Computed values

Formula  Space group  Theory  Result
MnCrVS4  Cm, No. 8  r²SCAN  mean atoms-in-molecules (AIM) charge on Mn 1.29 e; mean atoms-in-molecules (AIM) charge on Cr 1.38 e; mean atoms-in-molecules (AIM) charge on V 1.40 e; mean atoms-in-molecules (AIM) charge on S -1.02 e
GaPO2S2  P1, No. 1  r²SCAN  mh* at 4° from [101] 0.79 m₀; effective hole mass at 13 degrees from the direction perpendicular to the a–c plane 1.8 m₀; mh* at 13° from [10−1] 2.9 m₀
Y2Ni2Ga7Ge  I4mm, No. 107  r²SCAN  4d-projected local density of states at the Fermi level per eV per yttrium atom 0.39; 3d-projected local density of states at the Fermi level per eV per nickel atom 0.35; 4s-projected local density of states at the Fermi level per eV per gallium atom 0.052; 4p-projected local density of states at the Fermi level per eV per gallium atom 0.19; 4s-projected local density of states at the Fermi level per eV per germanium atom 0.088; 4p-projected local density of states at the Fermi level per eV per germanium atom 0.28
RbTlMo2O8  P-3m1  r²SCAN shifted to the HSE06 gap  ordinary-ray index of refraction at a wavelength of 589 nm 1.87; refractive index at 589 nm for light polarized along c 1.90
Rb3Pb2Br5Cl2  I4/mmm  r²SCAN+rVV10  electron effective mass m* 0.31 m₀
FrSbBrF3  P-1, No. 2  r²SCAN  mean atoms-in-molecules (AIM) charge on Fr 0.93 e; mean atoms-in-molecules (AIM) charge on Sb 2.06 e; mean atoms-in-molecules (AIM) charge on Br -0.69 e; mean atoms-in-molecules (AIM) charge on F -0.77 e
Sr3Zn4  Cmcm, No. 63  r²SCAN  4d-projected local density of states at the Fermi level per eV per strontium atom 0.92; 3d-projected local density of states at the Fermi level per eV per zinc atom 0.007
Sr3Au2In4  C2/m, No. 12  r²SCAN  CIELAB lightness 82; a* (CIELAB colour) -3; b* 8; colour coordinate C* (CIELAB) 9
Ba2Pt4Ge3Sb  P-4m2, No. 115  r²SCAN  DOS(EF) 0.51 per eV per atom
Mg3ZrIr4  P4/mmm, No. 123  r²SCAN  ε1 at 633 nm -0.77; imaginary part of the dielectric constant at a wavelength of 633 nm 25
Sr3Ag3Au2  Cmcm, No. 63  r²SCAN  calculated energy gap including spin-orbit interaction 0.00 eV
Li6BiSb  R-3m, No. 166  r²SCAN  electron DOS effective mass 0.77 m₀; electron effective density of states (Nc) at 300 K 1.7e+19 cm⁻³; energy distance from the lowest conduction band to the next 1.50 eV; effective mass of holes 0.34 m₀; density-of-states mass md* for holes 2.0 m₀; effective valence band density of states (300 K) 7.1e+19 cm⁻³
RbBBr4  Pmn21  r²SCAN+rVV10  electron effective mass m* 1.30 m₀
SrRhAs2  Imm2  r²SCAN  CIELAB lightness 71; a* (CIELAB colour) -2; b* -1; colour coordinate C* (CIELAB) 2
Pd4Cu3Au  Pmma, No. 51  r²SCAN  formation energy -0.09 eV per atom
TlIn2F7  Cmmm, No. 65  r²SCAN shifted to the HSE06 gap  static refractive index n(0) 1.62; high-frequency dielectric constant ε∞ 2.62; refractive index at 589 nm 1.64; long-wavelength Δn 0.009; birefringence (λ = 589 nm) 0.012; V-number 43